First-principles data

Sn2SbSF5 (Pm) by r2SCAN with independent particles and HSE06's gap, at 589 nm -> refractive-index anisotropy Δn at 589 nm (when below the direct energy gap) 0.337, n at 589 nm (for ħω < direct Eg) 2.10
orthorhombic KCdF₃ by r2SCAN with independent particles and HSE06's gap, at 589 nm -> refractive-index anisotropy Δn at 589 nm (when below the direct energy gap) 0.001, n at 589 nm (for ħω < direct Eg) 1.49
LiMg₂TcN₄ (Pmn2₁, #31) by r2SCAN with independent particles and HSE06's gap, at 589 nm -> refractive-index anisotropy Δn at 589 nm (when below the direct energy gap) 0.005, n at 589 nm (for ħω < direct Eg) 2.58
NaCaNbS₄ (Pnma, #62) by r2SCAN+rVV10 with independent particles and HSE06's gap, at 589 nm -> refractive-index anisotropy Δn at 589 nm (when below the direct energy gap) 0.131, n at 589 nm (for ħω < direct Eg) 2.40
Rb₂RhCl₄F (P4/mmm, #123) by r2SCAN+rVV10 with independent particles and HSE06's gap, at 589 nm -> refractive-index anisotropy Δn at 589 nm (when below the direct energy gap) 0.189, n at 589 nm (for ħω < direct Eg) 1.78
BaHgO2 (R-3m) by r2SCAN+rVV10 with independent particles and HSE06's gap, at 589 nm -> refractive-index anisotropy Δn at 589 nm (when below the direct energy gap) 0.324, n at 589 nm (for ħω < direct Eg) 1.95
Cs₂SnO₂ (P2₁2₁2₁, #19) by r2SCAN+rVV10 with independent particles and HSE06's gap, at 589 nm -> refractive-index anisotropy Δn at 589 nm (when below the direct energy gap) 0.087, n at 589 nm (for ħω < direct Eg) 2.10
SnWO4 (C2/c) by r2SCAN+rVV10 with independent particles and HSE06's gap, at 589 nm -> refractive-index anisotropy Δn at 589 nm (when below the direct energy gap) 0.249, n at 589 nm (for ħω < direct Eg) 2.48
Hg₃SnF₆ (C2/m, #12) by r2SCAN with independent particles and HSE06's gap, at 589 nm -> refractive-index anisotropy Δn at 589 nm (when below the direct energy gap) 0.981, n at 589 nm (for ħω < direct Eg) 2.21
Sn₃O₄ (Aea2, #41) by r2SCAN with independent particles and HSE06's gap, at 589 nm -> refractive-index anisotropy Δn at 589 nm (when below the direct energy gap) 0.116, n at 589 nm (for ħω < direct Eg) 2.42
BaSbS₃ (P2₁/c, #14) by r2SCAN with independent particles and HSE06's gap, at 589 nm -> refractive-index anisotropy Δn at 589 nm (when below the direct energy gap) 0.108, n at 589 nm (for ħω < direct Eg) 2.46
β-Li₃TaO₄ (C2/c, #15) by r2SCAN+rVV10 with independent particles and HSE06's gap, at 589 nm -> refractive-index anisotropy Δn at 589 nm (when below the direct energy gap) 0.036, n at 589 nm (for ħω < direct Eg) 1.94
Cs₄ZrTe₃Se (P2₁/m, #11) by r2SCAN+rVV10 with independent particles and HSE06's gap, at 589 nm -> refractive-index anisotropy Δn at 589 nm (when below the direct energy gap) 0.112, n at 589 nm (for ħω < direct Eg) 2.33
orthorhombic SiS₂ (Ibam, #72) by r2SCAN+rVV10 with independent particles and HSE06's gap, at 589 nm -> refractive-index anisotropy Δn at 589 nm (when below the direct energy gap) 0.215, n at 589 nm (for ħω < direct Eg) 2.13
CuGaCl₄ (P4̄2c, #112) by r2SCAN+rVV10 with independent particles and HSE06's gap, at 589 nm -> refractive-index anisotropy Δn at 589 nm (when below the direct energy gap) 0.028, n at 589 nm (for ħω < direct Eg) 1.84
cubic perovskite AgMgF₃ by r2SCAN with independent particles and HSE06's gap, at 589 nm -> refractive-index anisotropy Δn at 589 nm (when below the direct energy gap) 0.000, n at 589 nm (for ħω < direct Eg) 1.58
Rb2PtCl4F2 (I4/mmm) by r2SCAN+rVV10 with independent particles and HSE06's gap, at 589 nm -> refractive-index anisotropy Δn at 589 nm (when below the direct energy gap) 0.224, n at 589 nm (for ħω < direct Eg) 1.85
CaAsS3 (P21/c) by r2SCAN with independent particles and HSE06's gap, at 589 nm -> refractive-index anisotropy Δn at 589 nm (when below the direct energy gap) 0.069, n at 589 nm (for ħω < direct Eg) 2.53
BaNiO2 (Cmcm) by r2SCAN+rVV10 with independent particles and HSE06's gap, at 589 nm -> refractive-index anisotropy Δn at 589 nm (when below the direct energy gap) 0.357, n at 589 nm (for ħω < direct Eg) 2.23
Hg₂Sb₄O₅Br₄ (C2/c, #15) by r2SCAN with independent particles and HSE06's gap, at 589 nm -> refractive-index anisotropy Δn at 589 nm (when below the direct energy gap) 0.371, n at 589 nm (for ħω < direct Eg) 2.31
Hg₃TiMoO₂F₈ (P2₁, #4) by r2SCAN with independent particles and HSE06's gap, at 589 nm -> refractive-index anisotropy Δn at 589 nm (when below the direct energy gap) 0.599, n at 589 nm (for ħω < direct Eg) 2.13
MoO₂Br₂ (Cc, #9) by r2SCAN+rVV10 with independent particles and HSE06's gap, at 589 nm -> refractive-index anisotropy Δn at 589 nm (when below the direct energy gap) 1.344, n at 589 nm (for ħω < direct Eg) 3.05
TiO(SeO₄) (Pnma, #62) by r2SCAN with independent particles and HSE06's gap, at 589 nm -> refractive-index anisotropy Δn at 589 nm (when below the direct energy gap) 0.201, n at 589 nm (for ħω < direct Eg) 1.96
SnWO3F2 (P1) by r2SCAN with independent particles and HSE06's gap, at 589 nm -> refractive-index anisotropy Δn at 589 nm (when below the direct energy gap) 0.111, n at 589 nm (for ħω < direct Eg) 2.12